Simulation summary

ZnSiAsP (I2_12_12_1), 1/1 superlattice
functional: HLE17
reciprocal of the direction-averaged inverse hole effective mass: 0.331 m_e

Ba2Mg2BiSbH2 (P21/m), 2 + 2 superlattice
functional: HSE06
reciprocal of the direction-averaged inverse hole effective mass: 0.335 m_e

KNaCu2TeSe (P3m1), 1/1 superlattice
functional: HSE06
reciprocal of the direction-averaged inverse hole effective mass: 0.256 m_e

CaO
functional: PBEsol
reciprocal of the direction-averaged inverse hole effective mass: 0.816 m_e
arithmetic mean of the Voigt and Reuss shear moduli: 80.17 GPa
aggregate Young's modulus Y (VRH): 195.4 GPa
elastic stiffness constant C11: 230.0 GPa
elastic stiffness constant C12: 58.81 GPa
elastic stiffness constant C44: 76.74 GPa
expt.: shear modulus = 76.1 GPa (lime, ultrasonic), Young's modulus = 200 GPa (ceramic), C11 = 223 GPa (NaCl type, single crystal, 298 K), C12 = 61 GPa (rock-salt, single crystal, 300 K), C44 = 80.03 GPa (lime, single crystal, 298 K)

K2Na2PoTe (P4mm), 1/1 superlattice
functional: PBEsol
remark: doubtful
reciprocal of the direction-averaged inverse hole effective mass: 0.554 m_e

CuInSeS (P-4), 2 + 2 superlattice
functional: r²SCAN
remark: doubtful: the gap is so narrow that the bands may be inverted
reciprocal of the direction-averaged inverse hole effective mass: 0.135 m_e

3C-SiC
functional: TASK
reciprocal of the direction-averaged inverse hole effective mass: 0.455 m_e
expt.: hole mass = 0.45 m_e (3C)

BaSrGaNbO6 (R-3m), 2/2 superlattice
functional: PBEsol
remark: doubtful
reciprocal of the direction-averaged inverse hole effective mass: 1.224 m_e

SnGeO4 (I-4m2)
functional: SCAN+rVV10
reciprocal of the direction-averaged inverse hole effective mass: 2.863 m_e

tetragonal AgInS2
functional: HLE17
reciprocal of the direction-averaged inverse hole effective mass: 0.593 m_e

CsRbH2Te2 (Pm), 1/1 superlattice
functional: HSE06
reciprocal of the direction-averaged inverse hole effective mass: 0.817 m_e

USbAsO6 (Cm), 1/1 superlattice
functional: r²SCAN+D3(BJ)
reciprocal of the direction-averaged inverse hole effective mass: 1.104 m_e

SnMgSeTe (P6_3mc)
functional: r²SCAN
reciprocal of the direction-averaged inverse hole effective mass: 0.466 m_e

CsSbTe2 (R3m)
functional: PBEsol
remark: doubtful
reciprocal of the direction-averaged inverse hole effective mass: 1.367 m_e

Ba3STeSe (P2/c), 2 + 2 superlattice
functional: r²SCAN
reciprocal of the direction-averaged inverse hole effective mass: 0.591 m_e

MgHgCd2Se4 (P222_1), 2/2 superlattice
functional: HSE06
reciprocal of the direction-averaged inverse hole effective mass: 0.328 m_e

CuAu-ordered CuInS2
functional: HSE06
reciprocal of the direction-averaged inverse hole effective mass: 0.372 m_e
expt.: CuInS2 (roquesite, I-42d): hole mass = 1.3 m_e (Hall effect)

CsBiS2 (R3m)
functional: r²SCAN
reciprocal of the direction-averaged inverse hole effective mass: 1.636 m_e

Li2MnBr2Cl2 (Pmm2), 2/2 superlattice
functional: PBEsol
reciprocal of the direction-averaged inverse hole effective mass: 2.047 m_e
arithmetic mean of the Voigt and Reuss shear moduli: 14.26 GPa
aggregate Young's modulus Y (VRH): 35.73 GPa
largest local spin magnetic moment μ_spin: 4.406 μ_B
spin-orbit-induced magnetic anisotropy energy (positive for an easy axis): -0.010 meV per atom
MAE per unit volume (positive for easy-axis anisotropy): -0.075 MJ/m³

RbAlAs (C2/m)
functional: HSE06
reciprocal of the direction-averaged inverse hole effective mass: 0.424 m_e

MgCdZnHgSe4 (Pm), 2/2 superlattice
functional: r²SCAN
remark: doubtful
reciprocal of the direction-averaged inverse hole effective mass: 0.299 m_e

Ag2Au2SnGeO4 (P-1), 2/2 superlattice
functional: r²SCAN
remark: doubtful
reciprocal of the direction-averaged inverse hole effective mass: 0.493 m_e

Cs2Pb2AsP (R3m), 2 + 2 superlattice
functional: r²SCAN
reciprocal of the direction-averaged inverse hole effective mass: 0.465 m_e

Sr6SeTeS4 (C2)
functional: PBEsol
reciprocal of the direction-averaged inverse hole effective mass: 0.499 m_e